crystal; system; method; remark; electronic energy of the singlet relative to the triplet [eV]
gaseous MeCp⁺; triplet, cation of: methylcyclopentadienyl radical; PBE0-D3(BJ)//ωB97X-D3(BJ); "the singlet is spin-contaminated, so the true gap may differ much; a ground state's spin is unsure"; 0.07